Calculated properties

compound & space group & case & method & electron affinity [eV] \\
\hline
(100)-oriented KLiCrO$_4$ surface & #82 & 11.0 Å film & PBEsol & 3.1 \\